- hexagonal YNbB4 (space group P6/mmm): DFT-r2SCAN intrinsic (phonon-limited) resistivity along the easy transport direction at room temperature 7.00 uOhm cm, ρ_max/ρ_min over crystal directions 2.10, r2SCAN electron-phonon resistivity at 77 K in the Ziman approximation 0.46 uOhm cm, phonon-limited (1/ρ)(dρ/dT) at room temperature from r2SCAN 0.515 % per K, τ_Drude (300 K, r2SCAN) 28.1 fs, r2SCAN plasma frequency 4.53 eV
- Mg6CdIn (space group P-6m2): DFT-r2SCAN intrinsic (phonon-limited) resistivity along the easy transport direction at room temperature 8.61 uOhm cm
- Nb2Cd (space group Fmmm): DFT-PBEsol intrinsic (phonon-limited) resistivity along the easy transport direction at room temperature 17.29 uOhm cm, ρ_max/ρ_min over crystal directions 1.48, ρ_ph(77 K) from Ziman's resistivity formula 3.28 uOhm cm, temperature coefficient of the phonon-limited resistivity at room temperature 0.36 % per K, Drude scattering time τ at room temperature 6.9 fs, plasma frequency (PBEsol) 5.78 eV
- cubic ZrRuSb (space group F-43m): DFT-PBEsol intrinsic (phonon-limited) resistivity along the easy transport direction at room temperature 55.84 uOhm cm, ρ_max/ρ_min over crystal directions 1.00, ρ_ph(77 K) from Ziman's resistivity formula 9.16 uOhm cm, temperature coefficient of the phonon-limited resistivity at room temperature 0.36 % per K, Drude scattering time τ at room temperature 5.3 fs, plasma frequency (PBEsol) 4.08 eV
- trigonal Sc2NH2 (space group P-3m1): DFT-r2SCAN intrinsic (phonon-limited) resistivity along the easy transport direction at room temperature 23.26 uOhm cm, ρ_max/ρ_min over crystal directions 1.16, r2SCAN electron-phonon resistivity at 77 K in the Ziman approximation 1.39 uOhm cm, phonon-limited (1/ρ)(dρ/dT) at room temperature from r2SCAN 0.468 % per K, τ_Drude (300 K, r2SCAN) 12.6 fs, r2SCAN plasma frequency 3.90 eV
- CaMgBi2 (space group P4/nmm): DFT-PBEsol intrinsic (phonon-limited) resistivity along the easy transport direction at room temperature 25.22 uOhm cm, ρ_max/ρ_min over crystal directions 28.91, ρ_ph(77 K) from Ziman's resistivity formula 8.23 uOhm cm, temperature coefficient of the phonon-limited resistivity at room temperature 0.34 % per K, Drude scattering time τ at room temperature 5.9 fs, plasma frequency (PBEsol) 4.70 eV
- tetragonal CuSe (space group P4/nmm): DFT-PBEsol intrinsic (phonon-limited) resistivity along the easy transport direction at room temperature 22.30 uOhm cm, ρ_max/ρ_min over crystal directions 1.19, ρ_ph(77 K) from Ziman's resistivity formula 4.36 uOhm cm, temperature coefficient of the phonon-limited resistivity at room temperature 0.35 % per K, Drude scattering time τ at room temperature 8.3 fs, plasma frequency (PBEsol) 5.01 eV
- tetragonal V2Os (space group I4/mmm): DFT-PBEsol intrinsic (phonon-limited) resistivity along the easy transport direction at room temperature 8.23 uOhm cm, ρ_max/ρ_min over crystal directions 1.25, 300 K nanowire resistivity for a square cross section 8 nm on a side 18.9 uOhm cm
- trigonal LiIn2 (space group P-3m1): DFT-r2SCAN intrinsic (phonon-limited) resistivity along the easy transport direction at room temperature 12.02 uOhm cm, ρ_max/ρ_min over crystal directions 3.38, r2SCAN electron-phonon resistivity at 77 K in the Ziman approximation 3.39 uOhm cm, phonon-limited (1/ρ)(dρ/dT) at room temperature from r2SCAN 0.345 % per K, τ_Drude (300 K, r2SCAN) 6.5 fs, r2SCAN plasma frequency 6.91 eV
- ScCuZnAl (space group F-43m): DFT-PBEsol intrinsic (phonon-limited) resistivity along the easy transport direction at room temperature 10.23 uOhm cm, ρ_max/ρ_min over crystal directions 1.00, ρ_ph(77 K) from Ziman's resistivity formula 1.64 uOhm cm, temperature coefficient of the phonon-limited resistivity at room temperature 0.37 % per K, Drude scattering time τ at room temperature 14.5 fs, plasma frequency (PBEsol) 5.75 eV
- MgZn2-type YbCd2: DFT-r2SCAN intrinsic (phonon-limited) resistivity along the easy transport direction at room temperature 16.83 uOhm cm, ρ_max/ρ_min over crystal directions 1.13, r2SCAN electron-phonon resistivity at 77 K in the Ziman approximation 3.81 uOhm cm, phonon-limited (1/ρ)(dρ/dT) at room temperature from r2SCAN 0.342 % per K, τ_Drude (300 K, r2SCAN) 19.3 fs, r2SCAN plasma frequency 3.80 eV
- Sr2BeGa2Si (space group P-6m2): DFT-r2SCAN intrinsic (phonon-limited) resistivity along the easy transport direction at room temperature 29.61 uOhm cm, ρ_max/ρ_min over crystal directions 2.71, r2SCAN electron-phonon resistivity at 77 K in the Ziman approximation 6.56 uOhm cm, phonon-limited (1/ρ)(dρ/dT) at room temperature from r2SCAN 0.361 % per K, τ_Drude (300 K, r2SCAN) 13.9 fs, r2SCAN plasma frequency 3.06 eV